vdW-DF-cx run on Zn3CdTe4 [P-43m] (remark: doubtful: it includes the strain energy of another functional's geometry) finished: enthalpy of mixing ΔH_mix from the R3m end members ZnTe and CdTe = 10.19 meV/atom